crystal & symmetry & case & experiment & functional & result \\
\hline
trigonal CoTiGe & P31m, #157 & Bi_Co, substitution level 1/9 & - & PBEsol & lattice constant a 6.219 Å; lattice constant c 3.671 Å; mean distance from the doped site to its 12 nearest neighbours 2.836 Å; change in volume per atom 4.868 % \\
monoclinic GaIn₅P₅As & Cm, #8 & S_P (site 5 of 5), substitution level 1/15 & - & r2SCAN & lattice constant a 15.32 Å; lattice constant b 4.184 Å; lattice constant c 9.871 Å; mean distance from the doped site to its 4 nearest neighbours 2.607 Å; change in volume per atom 0.782 % \\
orthorhombic K₂Te₃ & Pnma, #62 & Na_K, substitution level 1/24 & - & HSE06 & lattice constant a 16.10 Å; lattice constant b 10.22 Å; lattice constant c 4.729 Å; mean distance from the doped site to its 8 nearest neighbours 3.620 Å; change in volume per atom -0.656 % \\
Ba2In2O5 & Ima2 & P substituting for O (site 2 of 3), 1 in 20 & - & HSE06 & lattice constant a 16.45 Å; lattice constant b 6.411 Å; lattice constant c 6.021 Å; mean distance from the doped site to its 2 nearest neighbours 2.464 Å; change in volume per atom 4.028 % \\
hexagonal Bi₂PtSr₆ & P6̄2m, #189 & - & - & r2SCAN & lattice constant a 8.889 Å; lattice constant c 4.807 Å \\
monoclinic Bi₃Ga₂In & P2/m, #10 & - & - & r2SCAN & lattice constant a 3.505 Å; lattice constant b 4.576 Å; lattice constant c 3.419 Å; density 8.898 g/cm³; mean distance to the nearest neighbour 3.201 Å; mean distance from In to its 12 nearest neighbours 3.411 Å \\
CoAsS & Pca21 & - & a = 5.61 Å (cobaltite, on the paper's own axes), density = 6 g/cm³ (cobaltite, mineral, rounded specific gravity) & HSE06 & lattice constant a 5.545 Å; lattice constant b 5.552 Å; lattice constant c 5.540 Å; density 6.462 g/cm³; mean distance to the nearest neighbour 2.271 Å; shortest distance between two atoms 2.271 Å \\
Rb2SiS3 & C2/m & K on the Rb site (5-fold site), 1 in 12 & - & r2SCAN & lattice constant a 13.31 Å; lattice constant b 6.879 Å; lattice constant c 9.577 Å; mean distance from the doped site to its 5 nearest neighbours 3.367 Å; change in volume per atom -0.624 % \\
tetragonal Fe₂BaSi₂ & I4/mmm, #139 & - & - & r2SCAN & lattice constant a 4.070 Å; lattice constant c 11.53 Å; density 5.310 g/cm³; mean distance to the nearest neighbour 2.481 Å; shortest distance between two atoms 2.228 Å \\
SrCaSn2O6 & Pmn21 & Cl substituting for O (site 4 of 4), 1 in 24 & - & r2SCAN & lattice constant a 8.019 Å; lattice constant b 5.845 Å; lattice constant c 5.719 Å; mean distance from the doped site to its 2 nearest neighbours 2.432 Å; change in volume per atom 4.330 % \\
tetragonal AlCuPt₂ & P4/mmm, #123 & Rh_Cu, substitution level 1/8 & - & r2SCAN & lattice constant a 3.944 Å; lattice constant c 3.562 Å; mean distance from the doped site to its 12 nearest neighbours 2.715 Å; change in volume per atom 0.738 % \\
wolframite-type TaGaO₄ & - & Pd_Ta, substitution level 1/4 & - & r2SCAN & lattice constant a 4.551 Å; lattice constant b 5.558 Å; lattice constant c 4.995 Å; mean distance from the doped site to its 6 nearest neighbours 1.989 Å; change in volume per atom -0.661 % \\
TaCo & P63/mmc & - & - & r2SCAN & lattice constant a 4.981 Å; lattice constant c 7.731 Å \\
tetragonal CrK₃O₈ & I4̄2m, #121 & - & a = 6.71, c = 7.62 Å (tetragonal) & r2SCAN & lattice constant a 6.695 Å; lattice constant c 7.551 Å \\
tetragonal SnTiS₄ & I4̄, #82 & - & - & r2SCAN & lattice constant a 5.632 Å; lattice constant c 10.16 Å \\
orthorhombic CrAs₂ & Pnn2, #34 & S_As, substitution level 1/24 & - & r2SCAN & lattice constant a 5.368 Å; lattice constant b 6.337 Å; lattice constant c 3.129 Å; mean distance from the doped site to its 4 nearest neighbours 2.415 Å; change in volume per atom -0.052 % \\